Compound  Symmetry  System  Method  Remark  Theoretical energy gap [eV]  observed
tetragonal Cl2Zn  No. 137  -  HSE06 hybrid DFT  -  5.3  -
rhombohedral BaCs2O8W2  No. 166  -  DFT (PBEsol)  -  4.9  -
CsMnO4  F-43m  -  r2SCAN meta-GGA  -  2.4  -
tetragonal Cl4Li2Zn  No. 121  -  r2SCAN meta-GGA  -  5.6  -
CaCuAl9  P4/nmm  no spin  r2SCAN meta-GGA  -  0.0  -
rhombohedral Ge2Ru5TiV2  No. 160  -  r2SCAN meta-GGA  -  0.0  -
cubic LiO2Rh  -  -  r2SCAN meta-GGA  -  1.9  -
NbIO6  R-3  -  r2SCAN meta-GGA  -  2.1  -
trigonal BiGe12In11O42  No. 164  -  HSE06 hybrid DFT  -  2.5  -
rhombohedral KScTe2  No. 166  -  HSE06 hybrid DFT  -  1.6  -
orthorhombic AcB2Rh2  No. 70  -  r2SCAN meta-GGA  -  0.0  -
Ba2PdAg  Amm2  -  r2SCAN meta-GGA  -  0.0  -
rhombohedral OPSmZn  No. 166  -  r2SCAN meta-GGA  4f levels left out  1.5  -
trigonal Dy2O6Te  No. 150  -  HSE06 hybrid DFT  4f levels left out  5.1  -
monoclinic Cl2InO2Tl  No. 13  -  HSE06 hybrid DFT  -  2.7  -
tetragonal NOPa  No. 129  -  HSE06 hybrid DFT  -  2.9  -
hexagonal BaNaSb  No. 189  -  r2SCAN meta-GGA  -  1.2  -
tetragonal F5I  No. 75  -  vdW-DF-cx  -  4.5  -
cubic perovskite H3LiSr  -  -  r2SCAN+rVV10  -  2.4  -
monoclinic F7InZr  No. 4  -  HSE06 hybrid DFT  -  7.4  -
PbMgGe2Cl14  P-3  -  HSE06 hybrid DFT  -  2.8  -
Ag3Mo2O8  P-1  -  r2SCAN meta-GGA  -  0.3  -
tetragonal OsRh3  No. 123  -  DFT (PBE)  -  0.0  -
beta-NOTa  No. 14  -  DD-r2SCANH with spin-orbit coupling  -  3.2  band gap 2.29 eV